Computed values

Within DFT-PBEsol, CoAuSn4 (space group P4/mmm) is found to have a formation energy per atom of -0.1 eV per atom. A silicon-on-arsenic substitution (SiAs) in AsSBr (space group P2_1/m, monoclinic) (1 in every 8 substituted) was studied in HSE06+D3(BJ) (remark: doubtful), where its calculated largest gap near EF equals 1.172 eV. In the lab, undoped AsSBr (phase not stated) shows an optical gap of 2.67 eV (absorption edge). Within SOGGA, the (101) surface of CuAl2Se4 (space group I-42m) (4.8 Å film) is found to have a D(E) averaged from about 0.2 eV below to about 0.2 eV above EF of 0.901 states/eV per atom. An antimony-on-titanium substitution (SbTi) in titanium molybdenum sulfide (TiMoS4) (space group P-6m2, hexagonal) (1 in every 4 substituted) was studied in rev-vdW-DF2, where its lattice parameter a equals 3.277 Å, its lattice parameter c equals 12.16 Å, its average of the 6 shortest interatomic distances from the doping site equals 2.576 Å and its change in average atomic volume equals 2.634 %.